DFT results

transition-state theory on PBEsol with r²SCAN+rVV10's prefactor gives an isolated Ir adatom at the B-type step (triangular microfacet) on Re(0001) (remark: the same calculation in r2SCAN+rVV10 missed its lab check on barriers) a jump rate per path parallel to the step at its foot, 25 °C of 0.012 s⁻¹, a jump rate per path parallel to the step at its foot, 100 °C of 7.7 s⁻¹, a jump rate per path parallel to the step at its foot, 250 °C of 13000 s⁻¹ and a jump rate per path parallel to the step at its foot, 400 °C of 770000 s⁻¹.

r²SCAN+rVV10 on rev-vdW-DF2 geometries gives an ordered monolayer of the amine C12H27N (R-NH2 → RNH2*, R = dodecyl) on pristine (010) surface of β-Ga2O3 (molecules packed at 4.37 per nm², 3 to a cell) (remark: this kind of calculation missed its lab check; such changes were mostly too negative; includes a rearrangement of the surface) a surface-dipole contribution to the work function change on coating (vacuum-level step, no band bending) of -2.53 eV.

PBEsol ΔSCF on r²SCAN+rVV10 geometries gives an F atom (in F5W; bonded to W; F-W 1.83 Å; one of 2 alike) of the adsorbed product of the step WF6 → WF5* + F* on clean Ir(111) surface (θ = 0.98 nm⁻²) (remark: not checked against measurements; the product may have lower forms) a ΔBE(F 1s) vs. F bonded to W in WF6(g) (adsorbate-free surface work function Φ added) of -3.22 eV.

r²SCAN+rVV10 predicts that the ligand transfer F* + SiCl2(CH3)2 → Cl* + SiFCl(CH3)2, which hands Cl to a top Sc atom (originally bonded to 5 F) on ScF3(100), fivefold site (lateral cell area of 1.62 nm²) (remark: not checked against measurements) has an energy of the most stable bound state found, relative to the separated reactants of -1.58 eV and a reaction energy from the strongest-bound state located to the separated products of 1.15 eV.

harmonic transition-state theory on rev-vdW-DF2 gives the decomposition of surface-bound RhCl(PF3)2 to surface-bound Rh(PF3)2 and Cl on Rh(211) with 7.9 coadsorbed CH3 per nm² (simulation cell of 1.78 nm² in the surface plane) (remark: this method missed its lab check on clean surfaces' barriers; the barrier may be too high, as the path starts above the reactants' lowest state; the saddle has no imaginary mode on a rigid slab; the layer rearranges into a higher form than its reference, and a lower one may exist; the search may have missed a lower arrangement of the layer; may be too fast, as any rise to the separated fragments isn't counted) a decadic logarithm of the reactive sticking coefficient at 300 °C in the absence of blocking by the layer of -4.6.

HSE06 at r²SCAN's lattice gives Si substituting for In adjacent to Be substituting for In in zinc-blende InP (space group F-43m) (charge 0, Cs symmetry, local vibrational mode: the 2nd highest of 12 found about its light atoms) (remark: further local modes may be missing; the cell may be too small) a vibrational wavenumber in the harmonic approximation using a cell with 64 sites and a single k point of 456 cm⁻¹.

HSE06 on r²SCAN+rVV10 geometries predicts that zinc-doped zinc blende BeO, 41.7 at.% on the cation sublattice (stress-free, Be28Zn20O48 SQS supercell, one configuration) (remark: not checked against measurements) has an E_VBM − E_VBM(wurtzite), aligned at the anions of 0.01 eV and an E_CBM − E_CBM(wurtzite), aligned at the anions of -0.14 eV.

RPBE on rescaled r²SCAN geometries predicts that a free-standing (110) slab, 0.85 nm thick, of AuAl2 (space group Fm-3m) (4-atomic-layer-thick film) (remark: this method missed its lab check on elements' work functions) has a workfunction ϕ of 4.45 eV.